compound  space group  method  energy of formation [eV/atom]
monoclinic Cs4O4Pb  P21/c  r²SCAN+rVV10  -1.4
trigonal O6PdRuSr  P312  r2SCAN  -1.3